DFT results

Compound, Space group, System, Theory, Remark, Result
alpha-Al₂O₃, No. 167, nitrogen-on-oxygen substitution adjacent to a silicon-on-aluminum substitution, HSE06, N_O–Si_Al(+4) may not be converged, complex binding energy for (N_O-Si_Al)⁺⁴ from N_O⁺³ + Si_Al⁺¹ (> 0 is attractive) -1.03 eV
Nb₁.₅V₀.₅GaC, No. 194, random solid solution, r²SCAN, -, enthalpy of formation -0.6 eV/atom
beta-Ga₂O₃, No. 12, beryllium-on-gallium substitution adjacent to an indium-on-gallium substitution, r²SCAN, -, (0/+1) defect level above the top of the valence band -0.09 eV; (-1/0) defect level above the top of the valence band 0.42 eV
α-AlLi₃F₆, -, beryllium-on-aluminum substitution, r²SCAN with HSE06 band edges, further charges may be stable, "spectral width of the emission at T = 300 K (e⁻ capture, initial q = 0) 0.94 eV"